Computed values

(1 1 1) BaCuO2 surface (Cmcm, No. 63), terminated by half a layer of Cu over O, from the bulk band edges / r2SCAN / ionization potential: 4.65 eV
YBiO3 (Pnma, No. 62), nitrogen substitutional on oxygen, 8d: 0.18, 0.57, 0.66 / HSE06 / transition level ε(+3/+2) measured from the VBM: 0.15 eV / transition level ε(+3/+2) measured down from the CBM: 3.79 eV
low clinoenstatite MgSiO3, nitrogen substitutional on oxygen, Wyckoff position 4e at (0.39, 0.22, 0.51) / HSE06 / transition level ε(+1/0) measured from the VBM: 1.06 eV / transition level ε(+1/0) measured down from the CBM: 5.68 eV / transition level ε(0/−1) measured from the VBM: 2.73 eV / transition level ε(0/−1) measured down from the CBM: 4.01 eV
Ge3Sb4O12 (I-43d), (110) surface, ending in O over half a plane of Sb, O and Ge / r2SCAN / position of filled surface states above the valence band edge: 0.26 eV / unoccupied surface-state depth (E_c − E_ss): 0.96 eV / scalar surface stress ½ Tr f (positive if tensile): 0.6 N/m
GeTaF7 (P21/m, No. 11) / r2SCAN+rVV10 / energy per unit area required to peel a layer from the bulk: 23.3 meV/Å² / exfoliation energy: 61 meV atom⁻¹ / rigid-layer exfoliation energy: 29.0 meV/Å²
(0 1 0) Ba2ScInS5 surface (Cmc21, No. 36), terminated by S over InS / r2SCAN+rVV10 / computed surface band gap: 1.47 eV
(1 1 0) MgCd2Se2S surface (Cmc21, No. 36), terminated by MgCdSeS over MgCdSeS, from the bulk band edges / r2SCAN+rVV10 / ionization potential: 6.32 eV
Lu1.8In0.2Si2O7 (C2/m), random alloy / r2SCAN / ΔH_f: -3.39 eV per atom
La2Ir3Ge5 (Ibam), (110) surface, ending in half a plane of La over Ge / r2SCAN / work function φ: 3.51 eV
Sb2O3 (Pccn, No. 56), aluminum substitutional on antimony, in the growth environment that most promotes this defect / r2SCAN with HSE06 band edges (remark: further charges may be stable) / ΔE_f(q = 0) with the Fermi energy at the VBM: 1.52 eV / ΔE_f(q = -1) with the Fermi energy at the VBM: 4.70 eV / ΔE_f(q = -2) with the Fermi energy at the VBM: 6.88 eV
chalcopyrite CdSiAs2 (I-42d), Si on As's site, in the growth that favours it most / r2SCAN with HSE06 band edges / defect formation energy E^f for a mid-gap Fermi level: 0.84 eV
Bi2O2Se (I4/mmm, No. 139), missing selenium atom / r2SCAN with HSE06 band edges (remark: further charges may be stable) / transition level ε(+2/+1) measured from the VBM: 1.09 eV / transition level ε(+2/+1) measured down from the CBM: 0.00 eV / transition level ε(+1/0) measured from the VBM: 1.09 eV / transition level ε(+1/0) measured down from the CBM: 0.00 eV
(10-11) HgGaSbTe surface (R3m, No. 160), terminated by Te over Ga / r2SCAN+rVV10 / work function φ: 4.71 eV
MgRuO4 (P2/c), (001) surface, ending in half a plane of O over half a plane of O, O, MgRu, O, O, O and O / r2SCAN / perpendicular relaxation of the outermost oxygen atoms away from the slab's central plane: -0.19 Å
(1 1 2) SrMgAu2Ga surface (I-4m2, No. 119), terminated by Au over SrMgGa / r2SCAN / work function φ: 3.51 eV
MnxZn1−xPd (x = 0.5) (P4/mmm, No. 123), random solid solution / r2SCAN / mean magnitude of m_s(Mn) inside atomic spheres: 4.11 Bohr magnetons
1T-ZrSe2 (P-3m1) / r2SCAN+rVV10 / convex hull distance ΔE_hull: 0.0 meV atom⁻¹ / cohesive energy per atom: 5.36 eV per atom / ρ: 5.38 g cm⁻³; vs expt.: cohesive energy = 5.09 eV per atom (heats of formation), density = 5.48 g/cm³ (hexagonal)
HfO2 (Pca21), F on O's site next to Ti on Hf's site / HSE06 / transition level ε(+2/+1) measured from the VBM: 0.50 eV / transition level ε(+2/+1) measured down from the CBM: 5.58 eV / transition level ε(+1/0) measured from the VBM: 3.36 eV / transition level ε(+1/0) measured down from the CBM: 2.72 eV / transition level ε(0/−1) measured from the VBM: 4.89 eV / transition level ε(0/−1) measured down from the CBM: 1.19 eV
(21-34) TiTa3O6 surface (R-3, No. 148), terminated by TiO2 (out of TiTa3O6) over TaO2 (out of TiTa3O6), TiTa2O4 (out of TiTa3O6), Ta3O4 (out of TiTa3O6) and TiTa3O6 / r2SCAN+U / unoccupied surface-state depth (E_c − E_ss): 0.11 eV / scalar surface stress ½ Tr f (positive if tensile): 0.2 N/m
Si(CN2)2 (Pn-3m, No. 224), missing nitrogen atom / HSE06 (remark: The perfect crystal gains by a distortion that a defect or a carrier set off in another calculation, so it is probably unstable at 0 K, and these numbers are for the undistorted form; From another starting structure this defect rearranged the whole cell, so a lower form exists, its energies are upper limits, and its levels may be wrong) / transition level ε(+1/0) measured from the VBM: 3.01 eV / transition level ε(+1/0) measured down from the CBM: 2.57 eV / transition level ε(0/−1) measured from the VBM: 4.00 eV / transition level ε(0/−1) measured down from the CBM: 1.58 eV
Zr2SeS3 (C2/m, No. 12), hydrogen interstitial / DD-RSH-CAM / transition level ε(+1/0) measured from the VBM: 1.49 eV / transition level ε(+1/0) measured down from the CBM: 0.01 eV
Ba2NH (R-3m, No. 166), missing nitrogen atom / r2SCAN with HSE06 band edges (remark: further charges may be stable) / emission bandwidth at 300 K for hole capture by a center of charge +1: 0.36 eV
CaLa5In3 (P-62m), (10-11) surface, ending in half a plane of LaIn over La and La / r2SCAN / scalar surface stress ½ Tr f (positive if tensile): 0.7 N/m
TiGeO4 (Cmmm, No. 65), missing germanium atom, in the growth environment that most promotes this defect / r2SCAN with HSE06 band edges / ΔE_f(q = +2) with the Fermi energy at the VBM: 6.08 eV / ΔE_f(q = +1) with the Fermi energy at the VBM: 5.93 eV / ΔE_f(q = -1) with the Fermi energy at the VBM: 8.38 eV / ΔE_f(q = -4) with the Fermi energy at the VBM: 10.76 eV